GaSiSe3 in P-31m
functional: r2SCAN+rVV10
m*_DOS (electrons): 0.28 mₑ
effective density of states in the conduction band at room temperature: 3.7e+18 cm^-3
energy of the next conduction band above the lowest one: 0.10 eV
mh: 1.0 mₑ
hole DOS mass mdh: 4.7 mₑ
effective valence band density of states (300 K): 2.6e+20 cm^-3

Co₃Fe₅ in P4/mmm, tetragonal
functional: r²SCAN
color coordinate L*: 77
a*: 2
CIELAB b* (+ yellow, − blue): 1
CIE 1976 a,b chroma: 3

In2Bi in P63/mmc
functional: r2SCAN+rVV10
In 5s contribution to N(EF) in states per eV per In atom: 0.12
In 5p contribution to N(EF) in states per eV per In atom: 0.30
Bi 6s contribution to N(EF) in states per eV per Bi atom: 0.049
Bi 6p contribution to N(EF) in states per eV per Bi atom: 0.34

Tl₂B₂S₅ in Cmcm, orthorhombic
functional: r2SCAN+rVV10
electron m* (∥ c): 0.70 mₑ
electron effective mass along a: 1.4 mₑ
b-axis electron effective mass: 3.3 mₑ

ZnIr₂Sr₂ in Immm, orthorhombic
functional: r²SCAN
dNN(Ir–Ir): 2.56 angstrom
NN Ir–Zn separation: 2.61 angstrom
NN Sr–Ir separation: 3.17 angstrom

ErIr3B2 in P6/mmm
functional: r²SCAN
5d orbital population per Er atom (occupied states): 2.1
normalized first moment of the occupied Er 5d projected density of states about EF: -3.35 eV
5d orbital population per Ir atom (occupied states): 7.8
normalized first moment of the occupied Ir 5d projected density of states about EF: -3.77 eV
2p orbital population per B atom (occupied states): 2.5
normalized first moment of the occupied B 2p projected density of states about EF: -5.15 eV

BiLaTe in Pnma, orthorhombic
functional: r2SCAN+rVV10
⟨q_Bader⟩(La): 1.61 e
⟨q_Bader⟩(Bi): -0.48 e
⟨q_Bader⟩(Te): -1.13 e

fcc ScH₂
functional: r²SCAN
single-crystal elastic constant C11: 178 GPa
single-crystal elastic constant C12: 63.0 GPa
single-crystal elastic constant C44: 86.5 GPa

Y3Zn2Al in P4/mmm
functional: r²SCAN
incompressibility: 66 GPa

InAu₂Tb₂ in P4/mbm, tetragonal
functional: r²SCAN
reflectivity at 450 nm: 48 %
reflectivity at 550 nm: 45 %
reflectivity at 633 nm: 63 %
reflectivity at 650 nm: 64 %

Ca3TiNb3N8 in R-3m
functional: r²SCAN
imaginary part of the dielectric constant due to interband transitions at 3 eV: 9.5
imaginary part of the dielectric constant due to interband transitions at 5 eV: 5.5

C₁₃H₁₄N₂ in P1̄, triclinic
functional: r2SCAN+rVV10
m*_DOS (electrons): 4.1 mₑ
effective density of states in the conduction band at room temperature: 2.1e+20 cm^-3
energy of the next conduction band above the lowest one: 0.06 eV
mh: 6.1 mₑ
hole DOS mass mdh: 5.0 mₑ
effective valence band density of states (300 K): 2.8e+20 cm^-3

Au₄Sn₂GeBi in I4/mmm, tetragonal
functional: r²SCAN
4s orbital population per Ge atom (occupied states): 1.8
normalized first moment of the occupied Ge 4s projected density of states about EF: -8.15 eV
4p orbital population per Ge atom (occupied states): 2.6
normalized first moment of the occupied Ge 4p projected density of states about EF: -3.49 eV
6s orbital population per Bi atom (occupied states): 1.9
normalized first moment of the occupied Bi 6s projected density of states about EF: -11.07 eV

Ho₂Ge₂O₇ in P4₁2₁2, tetragonal
functional: r²SCAN
average atomic basin volume of holmium from Bader analysis: 12.9 Å³
average atomic basin volume of germanium from Bader analysis: 7.9 Å³
average atomic basin volume of oxygen from Bader analysis: 14.3 Å³

CoVB in P6̄2m, hexagonal
functional: r²SCAN
single-crystal elastic constant C11: 516 GPa
single-crystal elastic constant C12: 125 GPa
single-crystal elastic constant C13: 196 GPa
single-crystal elastic constant C33: 418 GPa
single-crystal elastic constant C44: 237 GPa

AlRu₂YC in Cmcm, orthorhombic
functional: r²SCAN
modulus of rigidity (G): 56.8 GPa
Young's modulus E: 153 GPa
Poisson's coefficient ν: 0.34
crystal density: 7.02 g/cm³
B: 162 GPa
universal anisotropy: 0.62